{"formula": "bare Ru(0001)", "case": "reaction Hf(NEtMe)4 → Hf(NEtMe)3* + NEtMe* (Hf(NEtMe)4 = tetrakis(ethylmethylamido)hafnium) at a full inhibitor layer of butylphosphonic acid (bound by BuPO3H2 → PC4H10O3* + ½ H2; 5.7 per nm²), less one molecule per cell,, 1.57 nm² cell, gas at 10 Pa", "xc": "transition-state theory on optB88-vdW//r2SCAN+rVV10", "remark": "not checked against measurements; a surface atom is drawn up, over an unknown barrier; from a constrained structure, not a true saddle; the final products' energy is unknown; the reference layer relaxed to a lower form; with estimated vibrations", "log10 of the net turnover frequency in s⁻¹ at 150 °C, neglecting competing reactions": -72.5, "log10 of the net turnover frequency in s⁻¹ at 250 °C, neglecting competing reactions": -60.0, "log10 of the net turnover frequency in s⁻¹ at 350 °C, neglecting competing reactions": -51.5}
{"formula": "amorphous In-Ga-Zn oxide (In:Ga:Zn = 3:1:1)", "case": "Zn atom (bonded to 4 O at 1.91 to 2.11 Å), defect-free, quenched sample 4", "xc": "r²SCAN", "remark": "such values missed their lab check; a learned potential made the glass; the sign means little, as η is near 1", "⁶⁷Zn quadrupolar coupling constant C_Q [MHz]": 17.4, "quadrupolar asymmetry parameter ηQ": 0.98}
{"formula": "180-degree domain wall lying in (010) in ferroelectric Pca21 ZrO2", "case": "with the tetragonal pattern reversed and the polar layers in register, which is locally Pbca, strained across the polar axis by +3% along a and 0% along b", "xc": "r2SCAN+rVV10", "remark": "not checked against measurements", "EDW [mJ/m²]": 18.7, "barrier for the whole domain wall to move one step, with oxygen crossing the cation plane [mJ/m²]": 185.7, "field that removes the barrier for the whole wall to move at 0 K (with oxygen crossing the cation plane) [MV/cm]": 11, "ΔP across the domain wall (oxygen crossing the cation plane) [μC cm⁻²]": 140.1, "expansion perpendicular to the domain wall [pm]": -6}
{"formula": "clean (110) face of AlAs", "case": "reaction Be (adatom) + Al (top layer) → Be (top layer) + Al (adatom) (an adatom's exchange into the top layer), 1.36 nm² surface cell", "xc": "transition-state theory on r2SCAN+rVV10", "remark": "not checked against measurements", "decadic logarithm of the kinetic constant for passing over the barrier, k in s⁻¹, at 400 °C": 8.4, "decadic logarithm of the kinetic constant for passing over the barrier, k in s⁻¹, at 550 °C": 9.2, "decadic logarithm of the kinetic constant for passing over the barrier, k in s⁻¹, at 700 °C": 9.8}
{"formula": "(31-42) twin interface in hcp Ti", "xc": "LDA + Landauer transport", "remark": "the same calculation in r2SCAN missed its lab check; may depend on the cell's size; its magnetic state is unsure", "specific resistance of the spin-up channel [fΩ m²]": 5.04, "RA_↓ [fΩ m²]": 5.04}
{"formula": "CH2CHNCH2(ads) → CH2CNCH2(ads) + H(ads) on Si-terminated NiSi2(111)", "xc": "optB88-vdW//rev-vdW-DF2", "remark": "the same calculation in rev-vdW-DF2 missed its lab check", "activation energy (Ea) relative to the adsorbed reactant state [eV]": 1.41, "transition-state energy referenced to the vapor-phase reactant [eV]": -0.56}
{"formula": "the reaction Ti(NH)Cl* → TiNCl* + H* on N/Ti-terminated TiN(100)", "xc": "optB88-vdW//rev-vdW-DF2", "remark": "the same calculation in rev-vdW-DF2 missed its lab check; the barrier may be too low, as DFT didn't follow the whole path", "activation energy (Ea) relative to the adsorbed reactant state [eV]": 0.98}
{"formula": "WSi2", "sg": "I4/mmm", "case": "W migration by the vacancy mechanism, self-diffusion, rich limits set by the pure elements or spontaneous vacancies, ignoring other compounds", "xc": "PBEsol on r2SCAN geometries", "remark": "the same calculation in r2SCAN missed its lab check; may not be converged with the cell's size; a structure wasn't relaxed in its final electronic state; diffusion in real samples may be far faster", "Ea for diffusion, equilibrium cv, W-rich [eV]": 10.14, "Ea for diffusion, equilibrium cv, Si-rich [eV]": 8.80}
{"formula": "IrAl", "sg": "Pm-3m", "case": "N bound to the Al vacancy, N coordination: 3 Al + 2 Ir", "xc": "r²SCAN", "remark": "the real crystal is probably full of vacancies, unlike this ideal one", "lowest of the three local vibrational mode energies of N (host atoms fixed) [meV]": 50, "second-lowest of the three local vibrational mode energies of N (host atoms fixed) [meV]": 71, "ħω_max of the three N modes (fixed host) [meV]": 114}
{"formula": "Si(OH)F2–OSiH3 + H2O (aqueous Si–O cleavage assisted by H3PO4, SiO2 cluster model)", "case": "microsolvated by 3 extra waters, 1 mol/L etchant, associative route", "xc": "LC-ωPBE-D3(BJ)/SMD//B3LYP-D4", "remark": "this method missed its lab check; the change with temperature is unreliable", "lg(k/s⁻¹) per bond from Eyring theory at 80 °C and c(etchant) = 1 mol/L": 2.3, "lg(k/s⁻¹) per bond from Eyring theory at 160 °C and c(etchant) = 1 mol/L": 2.2}
{"formula": "Rb3Cu8S6", "sg": "C2/m", "case": "structure optimized with r2SCAN, axes chosen so that a > c > b", "xc": "PBEsol", "average carrier speed at the Fermi level [×10⁵ m/s]": 2.27}
{"formula": "H-covered Si(001)-2×1", "case": "reaction Si3H8(g) + H* → SiH3* + Si2H6(g) (exchange with a surface group; the molecule's Si atom gives one of its own H atoms to the leaving group, and takes the surface's) at a surface Si atom, 2.36 nm² cell", "xc": "r2SCAN+rVV10", "bond distance of the new Si-Si bond in the product state [angstrom]": 2.34, "Si-H bond length of the newly formed bond in the product [angstrom]": 1.49}
{"formula": "Pb2ZrTiO6", "sg": "R3m", "case": "N_i defect", "xc": "r2SCAN with HSE06 band edges", "remark": "a lower state may be missing; the guest may have taken a host atom's site; the host's gap is unsure", "trap level Et − Ev (-/3-) [eV]": 2.48, "trap depth Ec − Et (-/3-) [eV]": 1.39}
{"formula": "the gas-phase reaction Sn(vinyl)4 → Sn(vinyl)3 + vinyl", "xc": "a collision-limit estimate on PBE0-D3(BJ)", "remark": "not checked against measurements", "upper bound on log10(k∞/s⁻¹) at 200 °C": -14.7, "upper bound on log10(k∞/s⁻¹) at 300 °C": -8.8, "upper bound on log10(k∞/s⁻¹) at 400 °C": -4.7}
{"formula": "vapor-phase conversion of WOCl4 and SiH(CH3)3 into WH(O)Cl3 and SiCl(CH3)3 by exchange of ligands", "xc": "transition-state theory with Eckart tunneling on PBE0-D3(BJ)//ωB97X-D3(BJ)", "remark": "not checked against measurements", "log₁₀ of the rate coefficient in cm³ molecule⁻¹ s⁻¹ at 100 °C in the high-pressure limit": -21.6, "log₁₀ of the rate coefficient in cm³ molecule⁻¹ s⁻¹ at 200 °C in the high-pressure limit": -20.2, "log₁₀ of the rate coefficient in cm³ molecule⁻¹ s⁻¹ at 300 °C in the high-pressure limit": -19.3, "log₁₀ of the rate coefficient in cm³ molecule⁻¹ s⁻¹ at 400 °C in the high-pressure limit": -18.6}
{"formula": "amorphous InGaZnO4 quenched at 270 K/ps", "case": "Ga atom (bonded to 4 O at 1.83 to 1.89 Å) (the higher in coupling of 2 such), defect-free quenched configuration #4", "xc": "r²SCAN", "remark": "such values missed their lab check; a learned potential made the glass", "⁷¹Ga quadrupole coupling C_Q (eQV_zz/h) [MHz]": 13.8, "quadrupolar asymmetry parameter ηQ": 0.26}
{"formula": "gaseous Ni(EtCp)F", "case": "name: (ethylcyclopentadienyl)fluoronickel", "xc": "ωB97M-V//ωB97X-D3(BJ)", "remark": "the singlet is spin-contaminated, so the true gap is probably about twice this", "singlet–triplet electronic energy gap (ES − ET) [eV]": 0.54}
{"formula": "HexSH adsorbed on hydroxylated monoclinic HfO2(-111), with 2.3 terminal OH and 2.3 bridging OH per nm²", "case": "0.76 intact molecules per nm²", "xc": "r2SCAN+rVV10", "closest bonding distance of adsorbate S to surface Hf [angstrom]": 2.82, "shortest H···O hydrogen-bond distance (adsorbate S-H donor) [angstrom]": 1.90, "maximum change in S–H bond length upon adsorption [angstrom]": 0.025}
{"formula": "gas-phase reaction Ir(MeCp)(cod) → IrH(cod) + cyclo[C(CH2)CHCHCHCH]", "case": "cod: 1,5-cyclooctadiene", "xc": "ωB97M(2)//PBE0-D3(BJ)", "remark": "not checked against measurements", "molar reaction enthalpy at 298 K [kJ mol⁻¹]": 393.4}
{"formula": "H-covered GaN(0001)", "case": "reaction NH3(g) + H* → NH2* + H2(g) (exchange with a surface group; the molecule's H atom bonds to the surface group's H atom, and the rest of the molecule stays on the surface) at a surface Ga atom, H on three top atoms in four, 1.05 nm² cell", "xc": "HSE06-D3(BJ)//r2SCAN+rVV10", "remark": "not checked against measurements", "barrier height referenced to the adsorbed state [eV]": 1.80, "transition-state energy relative to the separated reactants [eV]": -0.20, "reverse reaction barrier relative to the adsorbed product state [eV]": 0.42}
{"formula": "Si3N4", "case": "knocked-on nitrogen atom, β-Si3N4 structure, on a threefold axis, bonded to 3 Si, 182-atom cell at 0 K, kicked along [-0.73 0.22 0.51 1], 40° from pointing at a bonded neighbour, on a line that passes 0.4 Å from the Si atom 4.3 Å ahead, one trajectory after a recoil of 15.7 eV", "xc": "PBEsol on r2SCAN geometries", "remark": "not checked against measurements", "max. PE over trajectory frames (perfect lattice taken as zero) [eV]": 11.93}
{"formula": "(111) surface of SrF2", "case": "reaction Sr* + 2 F* + 2 Sn(acac)2(g) → Sr vacancy + Sr(acac)2(g) + 2 SnF(acac)(g) at a top Sr atom (originally bonded to 7 F), 1.29 nm² surface cell", "xc": "r2SCAN+rVV10", "remark": "this method missed its lab check on which materials etch", "overall reaction energy per atom removed [eV]": 5.35}
{"formula": "tetragonal (P42/nmc) Hf0.5Zr0.5O2 with Si on 6.25% of the cation sites", "case": "clamped to the polar phase's (111) plane at -2% biaxial strain, in its own lowest orientation, one quasi-random Hf15Zr15Si2O64 cell", "xc": "HSE06 on r2SCAN+rVV10 geometries", "remark": "not checked against measurements; the tetragonal cell is distorted, and is tetragonal only on average", "offset of the highest occupied level from that of the polar Pca2_1 film, aligned at the anions [eV]": -0.10, "conduction-band-minimum shift from the polar Pca21 film's value, anion-aligned [eV]": 0.01}
{"formula": "AlN (wurtzite), Ca content 16.7% and Ti content 16.7% of cation sites", "case": "zero external stress, random alloy modelled by one Al32Ca8Ti8N48 SQS, no domain walls", "xc": "LDA", "remark": "not checked against measurements", "C11 [GPa]": 286, "C12 [GPa]": 140, "C13 [GPa]": 121, "C33 [GPa]": 230, "C44 [GPa]": 83}
{"formula": "gas-phase reaction SeCl2 + NH3 → SeCl(NH2) + HCl", "xc": "CCSD(T)//PBE0-D3(BJ)", "remark": "not checked against measurements; the barrier from the reactants' complex may be much higher", "ΔH‡ (298 K), one step, relative to separated reactants [kJ mol⁻¹]": 14.0}
{"formula": "homogeneous gas-phase protolytic reaction between CoCl2 and N2H4 producing Co(NH2NH)Cl and HCl", "xc": "CCSD(T)//ωB97X-D3(BJ)", "remark": "the same calculation in ωB97M-V missed its lab check on transition metals' reaction enthalpies", "ΔH of reaction at 298 K [kJ mol⁻¹]": 62.2}
{"formula": "antipolar Pbca Hf0.5Zr0.5O2 co-doped with 12.5% La and 6.25% Ge on the cation sublattice and charge-compensated by 3.12% vacancies on the O sublattice", "case": "zero pressure, one Hf13Zr13La4Ge2O62 SQS", "xc": "r2SCAN+rVV10", "effective coordination number (ECN) of Ge": 4.6, "mean bond distance of Ge to its bonded neighbours [angstrom]": 1.849, "effective coordination number (ECN) of O": 3.1, "mean bond distance of O to its bonded neighbours [angstrom]": 2.116}
{"formula": "the second transition state in the aqueous cleavage of the Si-Br bond of Si(SiH3)3-Br (a cluster model of silicon after a halogen's etch) by water", "case": "3 further explicit waters, in pure water, associative path; at this point: Si-Br breaks and H transfer", "xc": "B3LYP-D4/C-PCM", "distance between the central Si and the leaving Br [angstrom]": 3.057, "imaginary frequency magnitude [cm⁻¹]": 326}
{"formula": "O interstitial in amorphous In-Ga-Zn-O (In:Ga:Zn = 1:1:2)", "case": "site whose q = 0 optimized structure is a peroxide, cation distances 1.96 Å (Zn) and 2.16 Å (In) for one O, 2.00 and 2.25 Å (both Zn) for the other", "xc": "HSE06", "remark": "a learned potential made the glass; not checked against measurements, and a related check on crystals missed; a single hole may be bound too weakly; one site in one model", "effective U parameter (correlation energy) [eV]": -0.96}
{"formula": "•N≡Ga3 center near the interface of Al2O3 on GaN(0001)", "case": "Al2O3/GaN interface 2, nitrogen-polar (000-1) orientation of the GaN, 1.3 Å into the GaN", "xc": "HISS", "remark": "one site in one model; shallow levels aren't counted", "q(EF = E_VBM), GaN [e]": 0.00, "stable charge q at the GaN conduction-band edge Fermi level position [e]": -1}
{"formula": "the gas-phase dissociative electron attachment e⁻ + EtC≡CEt → CH3CHCCCH2CH3 + H⁻", "case": "parent molecule: 3-hexyne", "xc": "B2GP-PLYP-D3(BJ)//ωB97X-D3(BJ)", "remark": "not checked against measurements", "thermochemical threshold Eth(0 K) [eV]": 3.15}
{"formula": "clean (010)-oriented NiSi surface (Pnma convention, b shorter than a and c)", "case": "Cl atom (in Cl3Ta; bonded to Ta) of reacted TaCl5 (split into Cl3Ta (on Ni and Si) and 2 × Cl (on Si)), θ = 0.89 nm⁻²", "xc": "RPBE ΔSCF on r2SCAN+rVV10 geometries", "remark": "not checked against measurements; the thin slab distorts; the surface is metastable, as it has a lower form; other products may be lower", "ΔEB(Cl 2p3/2) vs. the mean for inequivalent Ta-bound Cl in TaCl5(g) after adding the work function Φ of the adsorbate-free surface [eV]": -2.53}